Computed values

| Compound | Space group | Case | Theory | Remark | Result | expt. |
|---|---|---|---|---|---|---|
| Cd6SSe5 | R3, #146 | neutral S-on-Se antisite (S_{Se}) (site 2 of 3), 24 atoms/cell | HSE06@PBE | - | theoretical widest band gap in the vicinity of the Fermi level 1.470 eV; theoretical energy gap between occupied and unoccupied states 1.470 eV | - |
| ordered Ge0.25Si0.75O2 | C2/m, #12 | neutral O-site vacancy (V_{O}) (site 1 of 3), 36-atom simulation cell, with respect to the elemental phases | SCAN | doubtful: it includes the strain energy of another functional's geometry | formation energy E_f 5.73 eV | - |
| HfGe2Si3N8 | Cm | - | DFT-PBEsol | doubtful: it includes the strain energy of another functional's geometry | formation energy -0.76 eV per atom | - |
| ordered Sn0.25Ge0.25Si0.5O2 | P1, #1 | - | DFT-PBEsol | - | D_calc 3.185 g/cm^3; average nearest-neighbor distance 1.683 Å; cell length a 5.121 Å; unit cell dimension b 5.217 Å; unit-cell parameter c 7.328 Å; average distance d_avg from Ge to the 4 nearest atoms 1.750 Å | - |
| ordered Hf0.5Ti0.5SSe | Pm, #6 | - | DFT-PBE | doubtful: it includes the strain energy of another functional's geometry | formation energy -1.30 eV per atom | - |
| Co2Pd | I4/mmm, #139 | - | PET-OMat-S (machine-learned potential) | - | volume 12.5 Å³ per atom | - |
| Pt3SeS5 | P3m1 | neutral S vacancy (site 3 of 5), 36-atom cell | PBE+D3(BJ) | - | average DOS within approximately ±0.4 eV of the Fermi level 0.220 states/eV per atom | - |
| Hf2ZrSe3Te3 | P3m1 | neutral Zr vacancy, 36-atom cell | PBE+D3(BJ) | - | average DOS within approximately ±0.4 eV of the Fermi level 0.275 states/eV per atom | - |
| ScAl2B5N8 | Cm, #8 | - | DFT-r2SCAN | - | average distance d_avg from Al to the 4 nearest atoms 1.825 Å; average distance d_avg from Sc to the 4 nearest atoms 1.978 Å | - |
| WMo2TaN4 | P-6m2, #187 | neutral W-on-Mo antisite (W_{Mo}), 32-atom simulation cell, with respect to the elemental phases | PET-OMat-S (machine-learned potential) | - | formation energy E_f 0.52 eV | - |
| (100)-oriented BaPb surface | Cmcm, #63 | film 5.3 angstroms in thickness | DFT-PBE | - | work function Φ 2.14 eV | - |
| ordered ZrGe0.5Si0.5O4 | I-4, #82 | neutral O-site vacancy (V_{O}) (next to 1 Ge), 24-atom simulation cell, with respect to the elemental phases | DFT-r2SCAN | doubtful: it includes the strain energy of another functional's geometry | formation energy E_f 4.28 eV | - |
| SbI3Cl2F6 | P-1, #2 | - | DFT (LDA) | doubtful | hole effective mass mh* harmonically averaged over directions 4.205 m₀ | - |
| ordered Sn0.5Ge0.5O2 | Pnc2, #30 | neutral Ge-site vacancy (V_{Ge}), 24 atoms/cell | DFT-r2SCAN | - | average outward relaxation of the first-neighbor shell around the defect 0.088 Å; largest atomic shift in the host crystal 0.273 Å | - |
| (001)-oriented rutile HfO2 surface | - | film 4.8 angstroms in thickness | LAK | - | E_vac − E_CBM 2.29 eV | HfO2 (phase not stated): electron affinity 2.5 eV |
| (11-20)-oriented GaAl2Sb3 surface | P3m1, #156 | film 8.7 angstroms in thickness | r²SCAN+rVV10 | - | ionisation energy 4.99 eV | - |
| (001)-oriented IrCoSi2 surface | P21, #4 | film 9.2 angstroms in thickness | DFT-PBEsol | - | work function Φ 4.73 eV | - |
| beta-MgCl2 | P-3m1 | sheet, 3 layers | rev-vdW-DF2 | - | E_vac − E_CBM 2.59 eV | - |
| Pt3S2Se4 | P-3m1, #164 | - | PBE+D3(BJ) | - | cell length a 3.706 Å; unit-cell parameter c 14.32 Å | - |
| Mg3SnGe2Si2N8 | P1 | - | SevenNet-0 (machine-learned potential) | - | isotropic shear modulus μ (Hill approximation) 64.93 GPa; isotropic Young's modulus in the Voigt–Reuss–Hill (VRH) scheme 167.1 GPa; Γ-point frequency of the computational cell's topmost phonon branch 792.5 cm-1; Poisson's ratio (Hill) 0.286; aggregate compressional wave velocity VP 7.116 km s⁻¹; polycrystalline transverse sound velocity 3.892 km s⁻¹ | - |
| ordered Ga0.5Al1.5O3 | R3, #146 | - | DFT-PBEsol | - | static dielectric constant κ 11.3 | - |
| ordered In0.5Al0.5As0.25Sb0.75 | Pmm2, #25 | - | DFT-PBEsol | - | cell length a 4.391 Å; unit cell dimension b 4.419 Å; unit-cell parameter c 12.43 Å | - |
| TiSSe | P63mc, #186 | two-dimensional (2D) nanosheet, layer number N = 1 | DFT (LDA) | doubtful | E_vac − E_CBM 6.03 eV | - |
| In5GaTe3Se3 | Cm, #8 | - | PET-OMat-S+D3(BJ) (machine-learned potential) | - | volume 31.4 Å³ per atom | - |